Task: estimate the r2SCAN+D3(BJ)-ATM result for Fr2NbSeI5 (I4mm).
Answer: formation enthalpy -1.34 eV per atom

Q: What does optB88-vdW give for RbPbIrH6 (P3m1)?
A: The formation enthalpy is -0.26 eV per atom.